First-principles data

crystal & case & theory & remark & result \\
\hline
amorphous InGaZnO4 of low density (5.24 g/cm³) & O atom (neighbours Ga at 1.82 Å (which has 4 O), Zn at 1.92 Å (4 O), Zn at 1.98 Å (3 O); 2.96 Å from the defect) at interstitial H (charge -1; as H on metal; nearest metals Zn at 1.6 Å, Zn at 1.7 Å, Ga at 2.7 Å, Zn at 3.1 Å and In at 3.1 Å) & r2SCAN & such values missed their lab check; a learned potential made the glass; usually not the lowest form at this charge & C_Q (e²qQ/h) of ¹⁷O 3.73 MHz; EFG asymmetry parameter η 0.67 \\
amorphous InGaZnO_x (In/Ga/Zn molar ratio 2/1/1) & O atom (bonded to 4 In at 2.11 to 2.27 Å), defect-free, melt-quenched sample 2 & LAK on r2SCAN geometries & such values missed their lab check; a learned potential made the glass & C_Q (e²qQ/h) of ¹⁷O -2.30 MHz \\
amorphous In-Ga-Zn oxide (In:Ga:Zn = 2:3:1) & O atom (bonded to 1 In and 2 Ga; 3.31 Å from the defect) at interstitial H (charge -1; as a hydroxyl; nearest metals Ga at 2.5 Å, Ga at 2.7 Å, In at 2.8 Å, In at 3.0 Å and Ga at 3.2 Å) & LAK on r2SCAN geometries & such values missed their lab check; a learned potential made the glass; it may ionize in a larger cell; metals trap two of the electrons, and in HSE06 such forms are almost never as stable as charge +1 & C_Q (e²qQ/h) of ¹⁷O 5.48 MHz \\